DFT results

RhAgCd$_{2}$ (Fm$\bar{3}$m); GGA-PBE; calculated band gap 0.00 eV